First-principles data

[RPBE] a single Ru adatom on Co(0001) with Ir in a quarter of its top layer (remark: the added element's arrangement is assumed): distance to the closest Co atom at the transition state for the easiest surface hop = 2.29 Å, transition-state height above the clean surface's topmost atom, for the lowest-barrier hop = 1.87 Å, Bader charge in the transition state (TS) of the easiest hop = 0.05 e, abs(ms) of the adatom from Hirshfeld partitioning, saddle point of the lowest-barrier hop = 2.01 Bohr magnetons